Computed values

bare Cu(111) versus amorphous SiO2 with 4.1 OH per nm², initial uptake of (cyclopentadienyl)tris(dimethylamido)hafnium after the inhibitor trimethoxy(propyl)silane (100 Pa; a layer with a one-molecule gap in each cell wherever it stays), precursor at 10 Pa / transition-state theory on optB88-vdW//r2SCAN+rVV10 (no better than guessing on published processes) (remark: r2SCAN+rVV10 missed its lab check on sticking probabilities; first steps on ideal surfaces, not a film's selectivity; one patch of a glass that a learned potential made; the slab has a lower form; this approach missed its lab check on selectivity; uptake on Cu(111) may be too high) / log10 of the uptake rate on Cu(111) over that on SiO2 (150 °C) -0.1 / log10 of the uptake rate on Cu(111) over that on SiO2 (250 °C) 8.7 / log10 of the uptake rate on Cu(111) over that on SiO2 (350 °C) 7.8